Simulation summary

The Ag(i) defect in α-Ga2O3 (R-3c) was studied in DFT-HSE06 (remark: the guest may have taken a host atom's site), where its shortest Ag–O bond length, q = +4 equals 1.93 Å.
The Ag(i) defect in Aurivillius-phase Ta2Bi2SrO9 (Cmc2_1) was studied in DFT-r2SCAN, where its shortest Ag–O bond length, q = +3 equals 2.00 Å, its shortest Ag–O bond length, q = +2 equals 2.14 Å and its shortest Ag–O bond length, q = +1 equals 2.17 Å.
Within DFT-r2SCAN, the Ag(Li) defect in ferroelectric TaLiO3 (R3c) is found to have a shortest Ag–O bond length, q = +4 of 2.01 Å, a Δr(Ag) from the lattice site, q = +4 of 0.25 Å, a shortest Ag–O bond length, q = +3 of 2.04 Å, a Δr(Ag) from the lattice site, q = +3 of 0.18 Å, a shortest Ag–O bond length, q = +2 of 2.13 Å and a Δr(Ag) from the lattice site, q = +2 of 0.09 Å.
Within DFT-r2SCAN, the Ag(i) defect in tetragonal SnZn2O4 (P4_122) is found to have a shortest Ag–O bond length, q = +2 of 2.06 Å and a shortest Ag–O bond length, q = +1 of 2.10 Å.
Within DFT-r2SCAN, the Ag(i) defect in rhombohedral TiBaO3 is found to have a shortest Ag–O bond length, q = +3 of 1.98 Å, a shortest Ag–O bond length, q = +2 of 2.09 Å and a shortest Ag–O bond length, q = +1 of 2.10 Å.
The Ag(i) defect in rhombohedral TiZrPb2O6 (R3m) was studied in DFT-r2SCAN (remark: this charge state isn't settled), where its shortest Ag–O bond length, q = +6 equals 1.99 Å, its shortest Ag–O bond length, q = +5 equals 1.99 Å, its shortest Ag–O bond length, q = +3 equals 2.00 Å, its shortest Ag–O bond length, q = +2 equals 2.15 Å, its shortest Ag–O bond length, q = +1 equals 2.26 Å and its shortest Ag–O bond length, q = -1 equals 2.33 Å.
The Ag(Zr) defect in tetragonal ZrSiO4 (I4_1/amd) was studied in DD-RSH-CAM (remark: this charge state isn't settled), where its shortest Ag–O bond length, q = -3 equals 2.31 Å and its Δr(Ag) from the lattice site, q = -3 equals 0.00 Å.
Within DD-RSH-CAM, the Ag(Sr) defect in cubic perovskite TiSrO3 (remark: this charge state isn't settled) is found to have a shortest Ag–O bond length, q = +3 of 2.00 Å, a Δr(Ag) from the lattice site, q = +3 of 0.67 Å, a shortest Ag–O bond length, q = -1 of 2.76 Å and a Δr(Ag) from the lattice site, q = -1 of 0.01 Å.